DFT results

PET-MAD-S 1.6 (machine-learned potential) predicts that HfTiWN3 (P3m1) (remark: doubtful: it relaxed to a cell whose proportions differ from the given one's by over 8%) has a lowest q = 0 optical phonon frequency ν_opt (minus sign if imaginary) of 90.89 cm^-1. PBEsol predicts that a sheet of TlBr has a lowest q = 0 optical phonon frequency ν_opt (minus sign if imaginary) of 22.68 cm^-1. PBEsol gives GaAlSb2 (R3m) a lowest q = 0 optical phonon frequency ν_opt (minus sign if imaginary) of 43.98 cm^-1. GFN1-xTB (tight binding) predicts that TlGa3AlAs5 (R3m) has a lowest q = 0 optical phonon frequency ν_opt (minus sign if imaginary) of 21.28 cm^-1. PET-MAD-S 1.6 (machine-learned potential) predicts that elpasolite Cs2NaBiF6 has a lowest q = 0 optical phonon frequency ν_opt (minus sign if imaginary) of 58.71 cm^-1. PBE gives Pb2SnSe3 (Immm) a lowest q = 0 optical phonon frequency ν_opt (minus sign if imaginary) of -39.74 cm^-1. r²SCAN predicts that CaHgOS (P6_3mc) (+0.8% (0001) biaxial strain) has a lowest q = 0 optical phonon frequency ν_opt (minus sign if imaginary) of 12.49 cm^-1. rVV10 gives ordered PbS0.5Se0.5 (P4/nmm) (+2.25% shear deformation between [100] and [001]) a lowest q = 0 optical phonon frequency ν_opt (minus sign if imaginary) of 12.98 cm^-1. optB88-vdW gives YSc2InN4 (I-4m2) a lowest q = 0 optical phonon frequency ν_opt (minus sign if imaginary) of 134.8 cm^-1. LDA gives NaMgP (P63mc) (+2.25% biaxial strain in the (0001) plane) a lowest q = 0 optical phonon frequency ν_opt (minus sign if imaginary) of 64.14 cm^-1. PBEsol predicts that ordered Ca0.5Sr0.5SnO3 (Amm2) has a lowest q = 0 optical phonon frequency ν_opt (minus sign if imaginary) of -89.16 cm^-1. MACE-MPA-0 (machine-learned potential) gives PtGeSeTe (R3m) a lowest q = 0 optical phonon frequency ν_opt (minus sign if imaginary) of 38.12 cm^-1. PBE gives ordered Zr0.5Ti0.5O2 (I-4m2) (+1.6% (001) biaxial strain) a lowest q = 0 optical phonon frequency ν_opt (minus sign if imaginary) of -221.1 cm^-1 and an orientationally averaged electronic relative permittivity εr,∞ of 5.630. SevenNet-l3i5 (machine-learned potential) predicts that CoCu (Cmmm) has a lowest q = 0 optical phonon frequency ν_opt (minus sign if imaginary) of 113.8 cm^-1. PBE gives ordered In0.5Ga0.5P (Pmn2_1) (-2.25% (001) biaxial strain, out-of-plane dimension fixed) a lowest q = 0 optical phonon frequency ν_opt (minus sign if imaginary) of 58.24 cm^-1. vdW-DF-C09 predicts that 1T-titanium(IV) selenide (at 1 GPa) has a lowest q = 0 optical phonon frequency ν_opt (minus sign if imaginary) of 143.8 cm^-1.